DFT-PBEsol run on wurtzite ZnS [P63mc, no. 186], biaxial ε_∥ = +2%, (10-10) plane finished: E(ε) − E(0) = 5.661 meV/atom, mean in-plane stress (negative in compression) = 2.715 GPa
r2SCAN+rVV10 run on MnPdNi2 [P4/mmm] finished: DOS near E_F (about ±0.2 eV) = 0.515 states/eV per atom, Fermi-surface average of v_F = 4.801 10⁵ m/s, spin polarization near E_F = -38.06 %, largest local magnetic moment (spin contribution) = 3.845 Bohr magnetons
DFT-r2SCAN run on ScZrCoZn [P4mm, no. 99], shear strain of +1.5% between the [001] and [100] directions (remark: without LO-TO splitting) finished: highest Γ-point phonon frequency = 246 1/cm
DFT-r2SCAN run on CsRbSrCaAs2 [Pmm2, no. 25] finished: volume = 38.4 Å³ per atom
rev-vdW-DF2 run on Ca2Pd2Cu [Immm, no. 71] finished: DOS near E_F (about ±0.2 eV) = 0.349 states/eV per atom
DFT-r2SCAN run on VW2CN2 [C2], at 15 GPa finished: min. optical phonon freq. at Γ (imag. as negative) = 233.1 1/cm
optB88-vdW run on Rh3Pd [I4/mmm, no. 139] finished: DOS near E_F (about ±0.2 eV) = 1.519 states/eV per atom, Fermi-surface average of v_F = 3.461 10⁵ m/s
rVV10 run on TiNbSe4 [P-3m1, no. 164] finished: bulk modulus = 41 GPa
DFT-PBEsol run on IrPdO4 [Cmmm] finished: net spin moment = 0.11 Bohr magnetons per atom
DFT-HSE06 run on Zr2CuSn [P4/mmm] (remark: without LO-TO splitting) finished: highest Γ-point phonon frequency = 247 1/cm
DFT-r2SCAN run on RhGa [Pm-3m], on the lattice of CoGa (remark: without LO-TO splitting) finished: highest Γ-point phonon frequency = 282 1/cm
PET-OMat-S (machine-learned potential) run on CoInSi [P21/m], +2% biaxial strain in the (010) plane (remark: without LO-TO splitting) finished: highest Γ-point phonon frequency = 384 1/cm